Simulation summary

r2SCAN+rVV10 gives CdHgZn2S4 [R3m] a harmonic average of the effective mass of holes over crystal directions of 0.390 m_0.

vdW-DF3-opt2 predicts that WCoCu [Imm2] has an atomic volume of 12.4 A^3/atom.

PBEsol predicts that BaSrMgTeO6 [Cm] has a calculated smallest direct gap of 2.368 eV.

r2SCAN+D3(BJ)-ATM predicts that tetragonal bismuth cuprate [P4/ncc] (remark: not the ground state; doubtful: it includes the strain energy of another functional's geometry) has a formation energy of -1.19 eV atom⁻¹.

PBEsol predicts that monoclinic hafnium molybdate [C2/c] ((001) plane strained biaxially by +1%) (remark: without LO-TO splitting) has a highest optical phonon frequency at Γ of 1004 1/cm.

HSEsol predicts that tetragonal PbTi₂Zn [P4/mmm] (in the unit cell of Ti₂ZnGa) has a softest optical mode frequency at q = 0 (negative if unstable) of 168.5 1/cm.

HSE06 gives AgCuMn2O4 [P-6m2] (remark: not the ground state) a net magnetic moment μ of 1.00 μ_B/atom.

PBEsol predicts that tetragonal Cd₈SeTe₇ [P4̄m2] has an atomic volume of 33.4 A^3/atom.